Simulation summary

## CaYPd4Ge2 (space group P-6m2)
DFT-r2SCAN results
electrons per atom (filled shells, Ge 4p): 3.1
band centre from the Fermi level (filled shells, Ge 4p): -3.21 eV

## TaNbP2 (space group Imm2)
DFT-r2SCAN results
electrons per atom (filled shells, Ta 5d): 4.1
band centre from the Fermi level (filled shells, Ta 5d): -3.08 eV
electrons per atom (filled shells, Nb 4d): 4.4
band centre from the Fermi level (filled shells, Nb 4d): -2.94 eV
electrons per atom (filled shells, P 3p): 3.6
band centre from the Fermi level (filled shells, P 3p): -4.14 eV

## La2PdAu3In4 (space group P-4m2)
DFT-r2SCAN results
electrons per atom (filled shells, La 5d): 2.0
band centre from the Fermi level (filled shells, La 5d): -2.12 eV
electrons per atom (filled shells, La 4f): 0.1
band centre from the Fermi level (filled shells, La 4f): -1.56 eV
electrons per atom (filled shells, Pd 4d): 9.4
band centre from the Fermi level (filled shells, Pd 4d): -2.83 eV

## La6AlSe5 (space group C2/m)
r2SCAN+rVV10 results
electrons per atom (filled shells, Se 4p): 4.5
band centre from the Fermi level (filled shells, Se 4p): -4.21 eV

## Ag6Zn3Al2 (space group R-3m)
DFT-r2SCAN results
electrons per atom (filled shells, Ag 4d): 9.8
band centre from the Fermi level (filled shells, Ag 4d): -5.35 eV
electrons per atom (filled shells, Zn 3d): 10
band centre from the Fermi level (filled shells, Zn 3d): -7.78 eV
electrons per atom (filled shells, Al 3p): 2.4
band centre from the Fermi level (filled shells, Al 3p): -4.08 eV

## Ca3Au2Zn3 (space group Cmcm)
DFT-r2SCAN results
electrons per atom (filled shells, Au 5d): 9.8
band centre from the Fermi level (filled shells, Au 5d): -4.90 eV
electrons per atom (filled shells, Zn 3d): 10
band centre from the Fermi level (filled shells, Zn 3d): -7.46 eV

## La3Ni2Ag4 (space group C2/m)
DFT-r2SCAN results
electrons per atom (filled shells, La 5d): 2.3
band centre from the Fermi level (filled shells, La 5d): -2.15 eV
electrons per atom (filled shells, La 4f): 0.2
band centre from the Fermi level (filled shells, La 4f): -1.81 eV
electrons per atom (filled shells, Ni 3d): 8.9
band centre from the Fermi level (filled shells, Ni 3d): -1.52 eV

## SrPa4O10 (space group I4/mmm)
DFT-r2SCAN results
electrons per atom (filled shells, Pa 6d): 1.5
band centre from the Fermi level (filled shells, Pa 6d): -6.67 eV
electrons per atom (filled shells, Pa 5f): 1.6
band centre from the Fermi level (filled shells, Pa 5f): -3.96 eV
electrons per atom (filled shells, O 2p): 4.7
band centre from the Fermi level (filled shells, O 2p): -5.56 eV

## MnCrS4 (space group C2/m)
r2SCAN+rVV10 results
electrons per atom (filled shells, Mn 3d): 5.3
band centre from the Fermi level (filled shells, Mn 3d): -3.45 eV
electrons per atom (filled shells, Cr 3d): 4.8
band centre from the Fermi level (filled shells, Cr 3d): -2.30 eV
electrons per atom (filled shells, S 3p): 4.5
band centre from the Fermi level (filled shells, S 3p): -3.06 eV

## Pd8AuSi2 (space group Immm)
DFT-r2SCAN results
electrons per atom (filled shells, Pd 4d): 9.3
band centre from the Fermi level (filled shells, Pd 4d): -2.91 eV
electrons per atom (filled shells, Au 5d): 9.7
band centre from the Fermi level (filled shells, Au 5d): -4.26 eV
electrons per atom (filled shells, Si 3p): 2.6
band centre from the Fermi level (filled shells, Si 3p): -4.50 eV

## Y3MgIr2PtZn2 (space group Amm2)
DFT-r2SCAN results
electrons per atom (filled shells, Y 4d): 2.2
band centre from the Fermi level (filled shells, Y 4d): -2.70 eV
electrons per atom (filled shells, Ir 5d): 8.3
band centre from the Fermi level (filled shells, Ir 5d): -2.45 eV
electrons per atom (filled shells, Pt 5d): 9.3
band centre from the Fermi level (filled shells, Pt 5d): -3.53 eV

## Ba2CuAg3Sb4 (space group P-4m2)
r2SCAN+rVV10 results
electrons per atom (filled shells, Sb 5s): 1.8
band centre from the Fermi level (filled shells, Sb 5s): -9.33 eV
electrons per atom (filled shells, Sb 5p): 4.1
band centre from the Fermi level (filled shells, Sb 5p): -2.74 eV

## Ca2Cu5Zn5 (space group Pmmm)
DFT-r2SCAN results
electrons per atom (filled shells, Cu 3d): 9.8
band centre from the Fermi level (filled shells, Cu 3d): -3.18 eV
electrons per atom (filled shells, Zn 3d): 10
band centre from the Fermi level (filled shells, Zn 3d): -7.55 eV

## CuCoPdS4 (space group Imma)
DFT-r2SCAN results
electrons per atom (filled shells, Cu 3d): 9.6
band centre from the Fermi level (filled shells, Cu 3d): -2.56 eV
electrons per atom (filled shells, Pd 4d): 8.5
band centre from the Fermi level (filled shells, Pd 4d): -4.47 eV
electrons per atom (filled shells, Co 3d): 7.6
band centre from the Fermi level (filled shells, Co 3d): -2.09 eV

## CsAuPuSe3 (space group Cmcm)
r2SCAN+rVV10 results
electrons per atom (filled shells, Cs 5p): 6.0
band centre from the valence band top (filled shells, Cs 5p): -8.41 eV
electrons per atom (filled shells, Au 5d): 9.5
band centre from the valence band top (filled shells, Au 5d): -3.83 eV
electrons per atom (filled shells, Pu 6d): 2.4
electrons per atom (filled shells, Pu 5f): 5.2

## HfTi2Ni3PdAs4 (space group Pm)
DFT-r2SCAN results
electrons per atom (filled shells, Hf 5d): 3.2
band centre from the Fermi level (filled shells, Hf 5d): -3.31 eV
electrons per atom (filled shells, Ti 3d): 2.9
band centre from the Fermi level (filled shells, Ti 3d): -2.30 eV
electrons per atom (filled shells, Ni 3d): 8.9
band centre from the Fermi level (filled shells, Ni 3d): -2.27 eV

## Y3Mg2RhIr2Zn (space group Amm2)
DFT-r2SCAN results
electrons per atom (filled shells, Zn 3d): 10
band centre from the Fermi level (filled shells, Zn 3d): -7.25 eV

## C13H10CrO5 (space group P-1)
r2SCAN+rVV10 results
electrons per atom (filled shells, Cr 3d): 5.2
band centre from the valence band top (filled shells, Cr 3d): -1.38 eV
electrons per atom (filled shells, H 1s): 0.6
band centre from the valence band top (filled shells, H 1s): -6.13 eV
electrons per atom (filled shells, C 2p): 2.6
band centre from the valence band top (filled shells, C 2p): -5.50 eV

## Nd(SeO3)Cl (space group Pnma)
DFT-r2SCAN results
electrons per atom (filled shells, Nd 5d): 1.2
band centre from the valence band top (filled shells, Nd 5d): -2.90 eV
electrons per atom (filled shells, Se 4p): 2.1
band centre from the valence band top (filled shells, Se 4p): -4.72 eV
electrons per atom (filled shells, Cl 3p): 5.5
band centre from the valence band top (filled shells, Cl 3p): -1.50 eV

## BaZn2GeSi (space group I4mm)
DFT-r2SCAN results
electrons per atom (filled shells, Ge 4p): 3.8
band centre from the Fermi level (filled shells, Ge 4p): -2.91 eV
electrons per atom (filled shells, Si 3p): 3.8
band centre from the Fermi level (filled shells, Si 3p): -3.04 eV

## Sc2CoAl8 (space group P4/mmm)
DFT-r2SCAN results
electrons per atom (filled shells, Sc 3d): 2.2
band centre from the Fermi level (filled shells, Sc 3d): -2.16 eV
electrons per atom (filled shells, Co 3d): 8.1
band centre from the Fermi level (filled shells, Co 3d): -1.99 eV
electrons per atom (filled shells, Al 3p): 2.2
band centre from the Fermi level (filled shells, Al 3p): -3.64 eV

## BaSi(BO3)2 (space group R-3)
DFT-r2SCAN results
electrons per atom (filled shells, O 2p): 5.1
band centre from the valence band top (filled shells, O 2p): -3.00 eV

## Bi2AmO4I (space group P4/mmm)
DFT-r2SCAN results
electrons per atom (filled shells, Am 5f): 6.3
band centre from the valence band top (filled shells, Am 5f): -0.51 eV
electrons per atom (filled shells, O 2p): 4.9
band centre from the valence band top (filled shells, O 2p): -4.07 eV
electrons per atom (filled shells, I 5p): 5.4
band centre from the valence band top (filled shells, I 5p): -2.88 eV

## Hf3Ni12Ga (space group P4/mmm)
DFT-r2SCAN results
electrons per atom (filled shells, Hf 5d): 3.3
band centre from the Fermi level (filled shells, Hf 5d): -3.30 eV
electrons per atom (filled shells, Ni 3d): 8.9
band centre from the Fermi level (filled shells, Ni 3d): -2.04 eV
electrons per atom (filled shells, Ga 4s): 1.3
band centre from the Fermi level (filled shells, Ga 4s): -7.46 eV